{"formula": "Mg2ScRuO6 (magnesium scandium ruthenium oxide)", "sg": "P1", "xc": "r²SCAN", "density [g cm⁻³]": 4.50, "decomposition energy (negative if stable) [meV/atom]": 21, "cohesive energy of the solid [eV per atom]": 5.60}
{"formula": "BaMo3Sb3", "sg": "P63/m", "xc": "r²SCAN", "density [g cm⁻³]": 7.04, "decomposition energy (negative if stable) [meV/atom]": 28, "cohesive energy of the solid [eV per atom]": 4.16, "Fermi-level density of states [per eV per atom]": 0.68}
{"formula": "Ba4Fe3NbO12", "sg": "R-3m", "xc": "r2SCAN+U", "density [g cm⁻³]": 6.11}
{"formula": "BPO4", "sg": "Cc", "xc": "r²SCAN", "density [g cm⁻³]": 2.72, "decomposition energy (negative if stable) [meV/atom]": 11, "cohesive energy of the solid [eV per atom]": 5.96, "experiment": "BPO4 (I-4): density 2.81 g/cm³"}
{"formula": "La-Pd-Al compound LaPd2Al3", "sg": "P6/mmm", "xc": "r²SCAN", "density [g cm⁻³]": 6.45, "decomposition energy (negative if stable) [meV/atom]": -39, "cohesive energy of the solid [eV per atom]": 4.70, "Fermi-level density of states [per eV per atom]": 0.45}
{"formula": "CaF2-type UN2", "xc": "PBE", "density [g cm⁻³]": 12.02, "cohesive energy of the solid [eV per atom]": 6.94, "experiment": "density 11.73 g/cm³ (cubic, theoretical (full) density)"}
{"formula": "BiTiRuO6", "sg": "P312", "xc": "r²SCAN", "density [g cm⁻³]": 6.63, "decomposition energy (negative if stable) [meV/atom]": -3, "cohesive energy of the solid [eV per atom]": 5.27}
{"formula": "KScCl3 (potassium scandium chloride)", "sg": "Pnma", "xc": "r²SCAN", "density [g cm⁻³]": 2.45, "cohesive energy of the solid [eV per atom]": 3.94, "Fermi-level density of states [per eV per atom]": 0.084}
{"formula": "FeNbI7 (iron niobium iodide)", "sg": "Cm", "xc": "r2SCAN+U", "density [g cm⁻³]": 4.24, "decomposition energy (negative if stable) [meV/atom]": 56}
{"formula": "AgBS3", "sg": "P21/c", "xc": "r²SCAN", "density [g cm⁻³]": 3.62, "cohesive energy of the solid [eV per atom]": 3.88}
{"formula": "FeCo3P4 (iron cobalt phosphide)", "sg": "Pmc21", "xc": "r²SCAN", "density [g cm⁻³]": 6.60, "decomposition energy (negative if stable) [meV/atom]": -7, "cohesive energy of the solid [eV per atom]": 4.55, "Fermi-level density of states [per eV per atom]": 0.27}
{"formula": "La-Y-Pd compound La3Y4Pd3", "sg": "P63mc", "xc": "PBE", "density [g cm⁻³]": 6.27, "decomposition energy (negative if stable) [meV/atom]": 15, "cohesive energy of the solid [eV per atom]": 4.60, "Fermi-level density of states [per eV per atom]": 1.69}
{"formula": "EuZn5", "sg": "P6/mmm", "xc": "r²SCAN", "density [g cm⁻³]": 7.57, "decomposition energy (negative if stable) [meV/atom]": -23, "cohesive energy of the solid [eV per atom]": 1.88, "Fermi-level density of states [per eV per atom]": 0.47}
{"formula": "CsNiF4 (cesium nickel fluoride)", "sg": "Pmma", "xc": "r2SCAN+U", "density [g cm⁻³]": 4.80, "decomposition energy (negative if stable) [meV/atom]": 57}
{"formula": "RhO2H", "sg": "P213", "xc": "r2SCAN+D4", "density [g cm⁻³]": 7.29, "decomposition energy (negative if stable) [meV/atom]": 36}
{"formula": "NH4F", "sg": "P-43m", "xc": "r2SCAN+rVV10", "density [g cm⁻³]": 1.81, "decomposition energy (negative if stable) [meV/atom]": -34, "cohesive energy of the solid [eV per atom]": 3.47, "experiment": "NH4F (hexagonal, P63mc): density 1.009 g/cm³"}